Simulation summary

Calculations on Heusler SnCo2Ti (at p = 3 GPa) with DFT (PBEsol) yield a magnetic moment per atom of 0.50 μB/atom. In the lab, SnCo2Ti (L2_1 Heusler, Fm-3m) at ambient pressure shows a saturation moment per atom of 0.5 μB.